Crystal	Space group	Method	Result
orthorhombic intermetallic Sc₂ZrGa₃	Cmmm, orthorhombic	DFT-r2SCAN	hyperbolic bandwidth 0.00 eV; interband ε_2 averaged over 800–2500 nm 31
triclinic C₂₀H₁₂AgN₃O₃	P1̄, triclinic	r2SCAN+rVV10	hole effective mass at 12° from the c axis 17 m₀; hole effective mass at 17° from [111] 24 m₀
tetragonal barium tungstate	I4₁/amd, tetragonal	DFT-r2SCAN	conduction-band effective mass 1.00 m₀
MgHf6Zr	Amm2	DFT-r2SCAN	occupation n_5d per Hf atom 3.1; DOS-weighted average of E − E_F over occupied Hf 5d states -1.50 eV; occupation n_4d per Zr atom 3.2; DOS-weighted average of E − E_F over occupied Zr 4d states -1.42 eV
monoclinic gallium(III) selenide	P2₁/c, monoclinic	r2SCAN+rVV10	mean Bader atomic volume of gallium 14.3 Å^3; mean Bader atomic volume of selenium 34.0 Å^3
tetragonal manganese nickel germanide (MnNi₆Ge)	P4/mmm, tetragonal	DFT-r2SCAN	EFG V_zz (Mn) -0.57 ×10²¹ V/m²; EFG asymmetry (Mn) 0.00; absolute value of eQV_zz/h at the manganese nucleus 4.52 MHz; highest ν_NQR(Mn) 1.36 MHz; EFG V_zz (Ge) -0.81 ×10²¹ V/m²; EFG asymmetry (Ge) 0.00
tetragonal intermetallic MgHf₃Mn₂	P4/mmm, tetragonal	DFT-r2SCAN	unscreened Drude ħω_p 2.20 eV; minimum Drude plasma frequency over polarization directions 2.03 eV; first (lowest) plasmon energy 15.83 eV; total solar absorptance of an opaque surface 45 %; T_lum (film thickness 10 nm) 18 %; hyperbolic bandwidth 0.00 eV
triclinic C₁₄H₁₇N₅O	P1̄, triclinic	r2SCAN + spin-orbit coupling	valence-band spin splitting Δ_v 0.00 meV; coefficient α of the SOC-induced valence-band spin splitting 0.00 eV Å; spin-orbit-induced spin splitting in the conduction band 0.00 meV; spin-splitting coefficient α for conduction electrons 0.00 eV Å
Ti4Nb2C3Sb3	C2/c	DFT-r2SCAN	ΔH_f -0.7 eV per atom
Tl2NpO2Cl4	C2/m	r2SCAN+rVV10	conduction-band effective mass 8.00 m₀
cubic barium zinc tungstate	Fm3̄m, cubic	GW (G0W0@r2SCAN)	theoretical band gap E_g 4.8 eV
monoclinic intermetallic Cu₈Zn₂Ga	C2/m, monoclinic	DFT-r2SCAN	interband ε_2 at 3 eV 9.6; interband ε_2 at 5 eV 6.2
triclinic C₁₃H₁₆N₂O₃	P1̄, triclinic	r2SCAN+rVV10	average C Bader charge 0.22 e; average H Bader charge 0.21 e; average O Bader charge -1.25 e; average N Bader charge -1.30 e
tetragonal intermetallic ZrVSn	P4/nmm, tetragonal	DFT-r2SCAN	ρλ along the worst axis 51.1 ×10⁻¹⁶ Ω m²
orthorhombic calcium bismuth oxide (CaBi₂O₄)	Imma, orthorhombic	DFT-r2SCAN	bulk modulus K 110 GPa
tetragonal intermetallic Ca₂CuAl₇	P4̄m2, tetragonal	DFT-r2SCAN	ρλ along the worst axis 110 ×10⁻¹⁶ Ω m²
triclinic lithium chromium uranium sulfide (Li₃CrU₂S₆)	P1̄, triclinic	DFT-r2SCAN	hole effective mass at 5° from [011] 0.96 m₀; hole effective mass at 15° from [011̄] 2.2 m₀; valence-band hole effective mass at an angle of 16° to the reciprocal axis a* 9.2 m₀
monoclinic intermetallic CaAg₂Au₈	C2/m, monoclinic	DFT-r2SCAN	density of electronic states at ε_F 0.25 per eV per atom
Zn5Ga6	C2/m	DFT-r2SCAN	mean Bader atomic volume of zinc 16.0 Å^3; mean Bader atomic volume of gallium 18.6 Å^3
tetragonal intermetallic V₃Mn₂Rh	P4/mmm, tetragonal	DFT-r2SCAN	orbital-resolved DOS at E_F for V 3d (eV⁻¹ per V atom) 0.62; orbital-resolved DOS at E_F for Mn 3d (eV⁻¹ per Mn atom) 0.40; orbital-resolved DOS at E_F for Rh 4d (eV⁻¹ per Rh atom) 0.45
cubic intermetallic BaInSn₄	F4̄3m, cubic	DFT-r2SCAN	volume-normalised absorption cross-section of a small spherical particle in water over 400–700 nm 11 μm²/μm³; volume-normalised absorption cross-section of a small spherical particle in water over 700–1350 nm 2.2 μm²/μm³
monoclinic barium copper silver phosphide (Ba₃Cu₁₇AgP₆)	C2/m, monoclinic	DFT-r2SCAN	NN Cu–P separation 2.28 angstrom; d_NN(Cu–Cu) 2.47 angstrom; NN Cu–Ag separation 2.66 angstrom; NN Ba–P separation 3.36 angstrom
Sr5In2N4	Cmce	DFT-r2SCAN	interstitial electron count per f.u. 0.15
Ba2Rh3	Fdd2	DFT-r2SCAN	d_NN(Rh–Rh) 2.55 angstrom; NN Ba–Rh separation 3.05 angstrom